Calculated properties

Q: What does rev-vdW-DF2 give for the reaction CF3C(O)CC(CF3)O* → CF2C(O)CC(CF3)O* + F* on Rh(100) (remark: this method missed its lab check)?
A: The activation energy (Ea) relative to the adsorbed reactant state is 0.98 eV.

Task: estimate the result of a mean-field microkinetic model on optB88-vdW//rev-vdW-DF2 (worse than guessing on published processes) for thermal (plasma-free) ALD of W on W(110), WOF4 + B2H6 chemistry (doses: 10 Pa for 2 s then 100 Pa for 10 s, with 5 s purges) (remark: this model missed its lab check; saturation is unsure, as dense layers rebuild the surface; no growth of W, with solid B6O favoured; that may be false, as this functional puts deposition too far uphill).
Answer: net growth per cycle of tungsten at a deposition temperature of 100 °C 0.00 atoms/nm²

Q: What does r2SCAN+rVV10 give for the reaction Si-CH3 + H2S → Si-SH + CH4 of one molecule with one Si-CH3 bond in amorphous hydrogenated silicon carbide (a-SiC:H) containing 42 at.% hydrogen (Si40C44H60 model) (at one 1.89 Å bond picked for a low product, with the attacked Si bonded to 4 C, and the leaving C to 3 H and 1 Si at angles of 104°, 109° and 122° to the bond, at the transition state) (remark: the glass is a bond-switching model; the highest of 2 saddles)?
A: The attacked-Si Bader charge is 2.59 e, the AIM charge on the departing carbon atom is -0.52 e, the atoms-in-molecules (AIM) net charge of the molecule's sulfur is -0.43 e and the QTAIM charge of the transferred H atom is 0.24 e.

Q: What does rev-vdW-DF2 give for CH2CHCH2 surface species on a NiAl(100) slab with aluminum termination (remark: this method missed its lab check)?
A: The ΔE_form (ref. CH4(g) and H2(g)) is 1.32 eV.

Task: estimate the binary-encounter-Bethe (BEB) theory on G0W0 levels//ωB97X-D3(BJ) result for gaseous HfMeF (name: fluoro(methyl)hafnium) (remark: not checked against measurements; the spin-orbit correction may lower a closed shell slightly too much).
Answer: total electron-impact ionization cross section Q_ion(50 eV) 9.77 Å², total electron-impact ionization cross section Q_ion(70 eV) 10.0 Å², total electron-impact ionization cross section Q_ion(100 eV) 9.62 Å², total electron-impact ionization cross section Q_ion(200 eV) 7.59 Å², total electron-impact ionization cross section Q_ion(500 eV) 4.49 Å² and total electron-impact ionization cross section Q_ion(1000 eV) 2.74 Å²

Q: What does HSE06 hybrid DFT give for an O vacancy with added 2 H near the interface of amorphous La2O3 on amorphous SiO2 (0.5 Å into the amorphous La2O3 from interface 1) (remark: one site in one model)?
A: The total spin moment in charge state +1 is 1 Bohr magnetons and the maximum Hirshfeld spin moment on a single atom (La), charge state +1 is 0.37 Bohr magnetons.

Task: estimate the LAK on r2SCAN geometries result for an O atom (bonded to 2 In and 2 Zn; 3.42 Å from the defect) at an O vacancy holding one H (charge -1; as H on metal; the missing O was bonded to 1 In, 1 Ga and 2 Zn; nearest metals Ga at 2.0 Å, Zn at 2.1 Å, Zn at 2.1 Å, In at 2.5 Å and Ga at 3.3 Å) in amorphous phase of In-Ga-Zn-O with 3:1:2 cation stoichiometry (remark: such values missed their lab check; a learned potential made the glass; it may ionize in a larger cell; metals trap two of the electrons, and in HSE06 such forms are almost never as stable as charge +1; the sign means little, as η is near 1).
Answer: ¹⁷O NMR quadrupolar coupling parameter C_Q -1.44 MHz

Q: What does DFT (PBEsol) give for the band of the bend of OH bonded to Si (mixed with the Si-O stretch of OH bonded to Si; motion of the slab's own bonds; 2 modes per cell) at the reacting site after the step O-MoOCl3* + H → O-MoOCl2* + HCl (earlier: MoOCl4 binds at O-H and loses Cl as HCl) on α-cristobalite SiO2(101) with 4.9 single silanols per nm² (1.6 nm² cell) (remark: such values missed their lab check in r2SCAN+rVV10; the product may have lower forms)?
A: The ω_harm (intensity-weighted mean) is 904 1/cm.